DFT results

| crystal | space group | functional | result | measured |
|---|---|---|---|---|
| monoclinic Cd₅STeSe₃ | #6 | PET-OMat-S (machine-learned potential) | Hill-averaged shear modulus GH 15.31 GPa; polycrystalline Young's modulus (Hill) 41.08 GPa; max. Γ phonon freq. (computed cell) 255.2 cm^-1; energy of mixing ΔE_mix (reference states: Cd₅STe₄ and Cd₅SSe₄, both in space group Cm) 5.929 meV atom⁻¹; isotropic Poisson ratio (VRH) 0.342; longitudinal wave speed cL in a polycrystal 3.484 km/s | - |
| monoclinic intermetallic Ir₁₀CoAu | #12 | PET-OMat-S (machine-learned potential) | Hill-averaged shear modulus GH 156.8 GPa; polycrystalline Young's modulus (Hill) 398.2 GPa; max. Γ phonon freq. (computed cell) 203.8 cm^-1; energy of mixing ΔE_mix (reference states: Ir₅Au and Ir₅Co, both in space group Cmmm) 17.60 meV atom⁻¹; isotropic Poisson ratio (VRH) 0.270; longitudinal wave speed cL in a polycrystal 4.892 km/s | - |
| orthorhombic Ru₂Ni₃Al₃Si₂ (ruthenium nickel aluminum silicide) | #38 | MACE-MPA-0 (machine-learned potential) | Hill-averaged shear modulus GH 83.03 GPa; polycrystalline Young's modulus (Hill) 219.5 GPa; max. Γ phonon freq. (computed cell) 374.0 cm^-1; isotropic Poisson ratio (VRH) 0.322; longitudinal wave speed cL in a polycrystal 6.724 km/s; isotropic aggregate VS 3.445 km/s | - |
| SrMgO2 | P3121 | HSE06 | Hill-averaged shear modulus GH 42.73 GPa; polycrystalline Young's modulus (Hill) 111.4 GPa; c11 159.9 GPa; c12 77.50 GPa; c13 57.41 GPa; c33 147.6 GPa | - |
| chalcopyrite cadmium germanium arsenide | #122 | PET-MAD-S 1.6 (machine-learned potential) | Hill-averaged shear modulus GH 29.68 GPa; polycrystalline Young's modulus (Hill) 76.69 GPa; c11 91.96 GPa; c12 49.69 GPa; c13 48.30 GPa; c33 78.90 GPa | shear modulus = 28 GPa, Young's modulus = 74 GPa, C11 = 98 GPa (single crystal), C12 = 60.5 GPa (single crystal), C13 = 59.7 GPa (tetragonal, single crystal, 298 K), C33 = 83.4 GPa (tetragonal, single crystal, 298 K) |
| cubic intermetallic IrRhZnGa | #216 | PET-OMat-S (machine-learned potential) | Hill-averaged shear modulus GH 86.44 GPa; polycrystalline Young's modulus (Hill) 226.1 GPa; c11 297.1 GPa; c12 145.6 GPa; c44 94.41 GPa; isotropic Poisson ratio (VRH) 0.308 | - |
| tetragonal Cs₂NaLiSe₂ (cesium sodium lithium selenide) | #115 | r2SCAN | Hill-averaged shear modulus GH 9.60 GPa; polycrystalline Young's modulus (Hill) 24.94 GPa; c11 36.29 GPa; c12 11.67 GPa; c13 15.12 GPa; c33 30.17 GPa | - |
| rhombohedral intermetallic Zr₂Ni₃Ir | #166 | PET-OMat-S (machine-learned potential) | Hill-averaged shear modulus GH 75.80 GPa; polycrystalline Young's modulus (Hill) 200.2 GPa; max. Γ phonon freq. (computed cell) 325.0 cm^-1; isotropic Poisson ratio (VRH) 0.321; longitudinal wave speed cL in a polycrystal 5.270 km/s; isotropic aggregate VS 2.706 km/s | - |
| tetragonal intermetallic Ta₂Pt | #139 | PET-OMAD-S (machine-learned potential) | Hill-averaged shear modulus GH 64.26 GPa; polycrystalline Young's modulus (Hill) 176.8 GPa; c11 397.3 GPa; c12 120.2 GPa; c13 173.4 GPa; c33 408.4 GPa | - |
| IrZn2Ge | P63/mmc | MACE-MPA-0 (machine-learned potential) | Hill-averaged shear modulus GH 38.11 GPa; polycrystalline Young's modulus (Hill) 104.8 GPa; c11 206.4 GPa; c12 155.3 GPa; c13 82.04 GPa; c33 213.1 GPa | - |
| Ba2SrLu2O5Te | I4/mmm | MACE-MPA-0 (machine-learned potential) | Hill-averaged shear modulus GH 22.99 GPa; polycrystalline Young's modulus (Hill) 62.10 GPa; max. Γ phonon freq. (computed cell) 672.2 cm^-1; energy of mixing ΔE_mix (reference states: Sr₃Lu₂O₅Te and Ba₃Lu₂O₅Te, both in space group P4/mmm) -10.68 meV atom⁻¹; isotropic Poisson ratio (VRH) 0.351 | - |
| orthorhombic Ga₅As₃Se₃ | #25 | HSE06 | Hill-averaged shear modulus GH 30.03 GPa; polycrystalline Young's modulus (Hill) 74.77 GPa; isotropic Poisson ratio (VRH) 0.245; longitudinal wave speed cL in a polycrystal 4.201 km/s; isotropic aggregate VS 2.441 km/s; θD from the mean sound velocity 278.5 K | - |
| Zr2MoO6 | C2/m | MACE-MPA-0+D3(BJ) (machine-learned potential) | Hill-averaged shear modulus GH 82.10 GPa; polycrystalline Young's modulus (Hill) 216.6 GPa; isotropic Poisson ratio (VRH) 0.319; longitudinal wave speed cL in a polycrystal 7.242 km/s; isotropic aggregate VS 3.732 km/s; θD from the mean sound velocity 547.7 K | - |
| VMo2CrN4 | P3m1 | MACE-MPA-0 (machine-learned potential) | Hill-averaged shear modulus GH 162.6 GPa; polycrystalline Young's modulus (Hill) 423.8 GPa; c11 559.0 GPa; c12 238.4 GPa; c13 241.1 GPa; c33 676.4 GPa | - |
| Bi4Te3SeS2 | Cm | PET-MAD-S 1.6+D3(BJ) (machine-learned potential) | Hill-averaged shear modulus GH 20.16 GPa; polycrystalline Young's modulus (Hill) 50.17 GPa; max. Γ phonon freq. (computed cell) 196.4 cm^-1; energy of mixing ΔE_mix (reference states: Bi₂Te₂S and Bi₂Se₂S, both in space group C2/m) 1.076 meV atom⁻¹; isotropic Poisson ratio (VRH) 0.245 | - |
| orthorhombic Hf₃CSb | #63 | MACE-MPA-0 (machine-learned potential) | Hill-averaged shear modulus GH 73.51 GPa; polycrystalline Young's modulus (Hill) 190.9 GPa; isotropic Poisson ratio (VRH) 0.298; longitudinal wave speed cL in a polycrystal 4.547 km/s; isotropic aggregate VS 2.437 km/s; θD from the mean sound velocity 309.4 K | - |